hybrid DFT (HSE06) predicts that CrAuSe₄ (P2/m, #10) (↑↑ spin arrangement) has a maximum local spin moment of 3.079 μ_B.

PBEsol+U predicts that Sr₂UCoO₆ (Fm3̄m, #225) has a maximum local spin moment of 2.474 μ_B.

sX-LDA predicts that MnFe₂MgN (P4/mmm, #123) has a maximum local spin moment of 3.933 μ_B.

BEEF-vdW predicts that Cd₂FeHgTe₄ (Pmm2, #25) (+2.25% uniaxial deformation along [010], cell otherwise fixed) has a maximum local spin moment of 3.233 μ_B.

hybrid DFT (HSE06) gives TiMn₂Te₆ (C2/m, #12) (applied [010]–[001] shear of +3%) a maximum local spin moment of 3.821 μ_B.

DFT-LDA gives Ba₂VInAl₂S₈ (P4̄2m, #111) a maximum local spin moment of 1.743 μ_B.

BEEF-vdW predicts that Nb₃Co₈Pt (P3m1, #156) (under 12 GPa) has a maximum local spin moment of 0.674 μ_B.

hybrid DFT (HSE06) predicts that Tl₄MnSnF₁₂ (R3̄m, #166) (under 8 GPa) has a maximum local spin moment of 2.834 μ_B.

HISS predicts that C₂H₄N₂NiO₄ (P2₁/c, #14) (remark: not the ground state) has a maximum local spin moment of 1.781 μ_B.

hybrid DFT (HSE06) gives BaLaNiPO₆ (Cm, #8) a maximum local spin moment of 1.752 μ_B.

PBE+U gives Sr₅V₅O₁₄ (P3̄m1, #164) a maximum local spin moment of 2.370 μ_B.

TASK predicts that MnZnGa₄O₈ (F4̄3m, #216) (biaxially strained by +2% in the (111) plane) has a maximum local spin moment of 4.570 μ_B.

DFT-LDA gives Ca2OsBiO6 (R-3) (-1% biaxial strain in the (0001) plane) a maximum local spin moment of 1.700 μ_B.

hybrid DFT (HSE06) gives TiHf₂VO₈ (C222, #21) (using the TiHf₂NbO₈ cell parameters) a maximum local spin moment of 0.901 μ_B.

PBEsol+SOC gives Ca₂MnSbO₆ (C2/m, #12) (applied [001]–[010] shear of +3.6%) (remark: not the ground state) a maximum local spin moment of 3.552 μ_B and a maximum on-site orbital magnetic moment (absolute value) of 0.006 μ_B.

PBEsol+SOC gives Mn2CoAl (F-43m) (-1.5% biaxial strain in the (110) plane) a maximum local spin moment of 3.007 μ_B and a maximum on-site orbital magnetic moment (absolute value) of 0.057 μ_B.

DFT (r2SCAN) gives CsRb₂MnO₄ (I4̄2m, #121) (under 0.5 GPa) a maximum local spin moment of 1.562 μ_B.

sX-LDA predicts that CrP2Se6 (R3) has a maximum local spin moment of 3.605 μ_B.

PBEsol+SOC gives RbCoCrF₆ (P312, #149) a maximum local spin moment of 2.808 μ_B and a maximum on-site orbital magnetic moment (absolute value) of 1.122 μ_B.

DFT (PBEsol) gives LaNi₂S₄ (I4₁/a, #88) (ferromagnetic configuration) a maximum local spin moment of 0.273 μ_B.

PBEsol+U gives BaSrMnO₄ (I4mm, #107) a maximum local spin moment of 3.034 μ_B.

sX-LDA gives TiVO₄ (I4̄m2, #119) a maximum local spin moment of 1.335 μ_B.

TM gives an atomically thin sheet of AmOBr (americium oxybromide) (+1.5% in-plane biaxial strain) a maximum local spin moment of 5.982 μ_B.

DFT (PBEsol) predicts that CoSnF₆ (I4/m, #87) (antiferromagnetic order between adjacent (101) planes) has a maximum local spin moment of 2.619 μ_B.